First-principles data

| compound | space group | case | functional | remark | result |
|---|---|---|---|---|---|
| rhombohedral CaMn2SnO6 | R3, #146 | In replacing Sn (InSn), 1/4 substitution | HSE06 | doubtful: it includes the strain energy of another functional's geometry | substitution energy 1.4 eV |
| monoclinic Ge2Si3 (110) | C2/c, #15 | film thickness: 9.3 Å, termination: H | MS-PBEl | - | conduction band minimum below the vacuum level 3.2 eV |